Computed values

largely disordered BePt gate electrode on ZrO2, with 2 O/nm² at the interface
functional: r2SCAN
remark: a learned potential made the glass; this method failed its lab check
effective metal work function: 4.496 eV

GaW gate electrode on HfSiO4
functional: r2SCAN
remark: a learned potential made the glass; this method failed a lab check: effective work function on HfO₂
effective metal work function: 4.251 eV

crystalline Ti3Mo gate electrode on HfO2, with 4.5 O/nm² at the interface
functional: r2SCAN
remark: a learned potential made the glass; this method failed its lab check
effective metal work function: 3.634 eV

CdW gate electrode on HfO2
functional: r2SCAN
remark: a learned potential made the glass; this method failed a lab check: effective work function on HfO₂
effective metal work function: 3.794 eV